near-interface Ga vacancy, SiO$_2$ on the polar faces of GaN, 3.9 Å into the GaN from interface 2 (N-face (000$\bar{1}$) GaN against SiO$_2$), site bonded to 4 N by r2SCAN (remark: one site in one model; a metastable level in HSE06; the defect moves or rebonds away from this site; the same calculation in HSE06 missed its lab check) => E$_t$ − E$_v$ (+1/0), GaN 0.07 eV
interstitial H near the Si$_3$N$_4$/GaN(1$\bar{1}$00) interface, d = 1.3 Å from interface 2 into a-Si$_3$N$_4$, bonding: 1 N (q = +1), 1 Si (q = -1) by TASK (remark: one site in one model; one charge is only metastable; the H stays a proton, with its electrons on the stack's own atoms; its depth differs with its charge; the same calculation in HSE06 missed its lab check) => E$_t$ − E$_v$ (+1/0), GaN 4.83 eV